Computed values

Ga4PtIr3Ca2 [P-4m2, tetragonal], Ir-193 Mossbauer data; r²SCAN; mean isomer shift against Ir metal 0.64 mm/s
Ir3Y4 [R-3m, rhombohedral], Ir-193 Mossbauer data; r²SCAN; mean isomer shift against Ir metal 1.92 mm/s
Pt2Ir3Rh2 [Cmmm, orthorhombic], Ir-193 Mossbauer data; r²SCAN; mean isomer shift against Ir metal 0.24 mm/s
Ga4Ir5Mg [P4/mmm, tetragonal], Ir-193 Mossbauer data; r²SCAN; mean isomer shift against Ir metal -1.07 mm/s
Ir6ZnGa5 [Cmmm], 193Ir Mössbauer spectrum; r²SCAN; mean isomer shift against Ir metal -1.26 mm/s
Ca3LaIr2 [C2/m], 193Ir Mössbauer spectrum; r²SCAN; mean isomer shift against Ir metal 2.19 mm/s
Ir3Rh3Fe2 [Pmmm, orthorhombic], Ir-193 Mossbauer data; r²SCAN; mean isomer shift against Ir metal 0.63 mm/s
Ir2Mn [Cm, monoclinic], Ir-193 Mossbauer data; r²SCAN; mean isomer shift against Ir metal 0.36 mm/s
Ir9FeZr2 [P4/mmm, tetragonal], Ir-193 Mossbauer data; r²SCAN; mean isomer shift against Ir metal 0.51 mm/s
CuIr3Sr2Ge4 [P-4m2, tetragonal], Ir-193 Mossbauer data; r²SCAN; mean isomer shift against Ir metal 0.59 mm/s
Ir3PdSn4 [P2/m], 193Ir Mössbauer spectrum; r²SCAN; mean isomer shift against Ir metal -0.22 mm/s
Ir8YSr3 [R3m, rhombohedral], Ir-193 Mossbauer data; r²SCAN; mean isomer shift against Ir metal 1.18 mm/s
MgHf3Ir4 [R-3m], 193Ir Mössbauer spectrum; r²SCAN; mean isomer shift against Ir metal 1.03 mm/s
Ir3Ca2Ge5 [Ibam, orthorhombic], Ir-193 Mossbauer data; r²SCAN; mean isomer shift against Ir metal -0.05 mm/s
Ir2NiO6 [P321, trigonal], Ir-193 Mossbauer data; r²SCAN; mean isomer shift against Ir metal -0.60 mm/s
Ir5Ni [Amm2, orthorhombic], Ir-193 Mossbauer data; r²SCAN; mean isomer shift against Ir metal 0.15 mm/s
Y2Ir4AlSn3 [P-4m2], 193Ir Mössbauer spectrum; r²SCAN; mean isomer shift against Ir metal -0.08 mm/s
Ba3Ir3In [Cmcm], 193Ir Mössbauer spectrum; r²SCAN; mean isomer shift against Ir metal 1.58 mm/s
Al2Ir3Mo [P4/mmm, tetragonal], Ir-193 Mossbauer data; r²SCAN; mean isomer shift against Ir metal 0.16 mm/s
SnGaIr2La [P4/nmm, tetragonal], Ir-193 Mossbauer data; r²SCAN; mean isomer shift against Ir metal -0.03 mm/s
Ir7Zr [Fm-3m, cubic], Ir-193 Mossbauer data; r²SCAN; mean isomer shift against Ir metal 0.20 mm/s
Ir3Zr4 [R-3m, rhombohedral], Ir-193 Mossbauer data; r²SCAN; mean isomer shift against Ir metal 1.95 mm/s
Ir2Mo [Pnma, orthorhombic], Ir-193 Mossbauer data; r²SCAN; mean isomer shift against Ir metal 0.66 mm/s
Ir5RhB4 [C2/m, monoclinic], Ir-193 Mossbauer data; r²SCAN; mean isomer shift against Ir metal -0.06 mm/s
RhIr3Ga4 [P4/mmm], 193Ir Mössbauer spectrum; r²SCAN; mean isomer shift against Ir metal -1.24 mm/s
ZnIr4Y2Si3 [P-4m2, tetragonal], Ir-193 Mossbauer data; r²SCAN; mean isomer shift against Ir metal 0.71 mm/s
Ir5Cr4V [P4/mmm, tetragonal], Ir-193 Mossbauer data; r²SCAN; mean isomer shift against Ir metal 1.19 mm/s
Ir4Zr2MgY [R-3m, rhombohedral], Ir-193 Mossbauer data; r²SCAN; mean isomer shift against Ir metal 1.09 mm/s
Cr2NiIr9 [P4/mmm], 193Ir Mössbauer spectrum; r²SCAN; mean isomer shift against Ir metal 0.57 mm/s
Ir8Pd [I4/mmm], 193Ir Mössbauer spectrum; r²SCAN; mean isomer shift against Ir metal 0.05 mm/s
Ir4Ca2GeAs3 [P-4m2, tetragonal], Ir-193 Mossbauer data; r²SCAN; mean isomer shift against Ir metal -0.33 mm/s
Zn2Ir2CoFeTa2 [P-4m2, tetragonal], Ir-193 Mossbauer data; r²SCAN; mean isomer shift against Ir metal 1.13 mm/s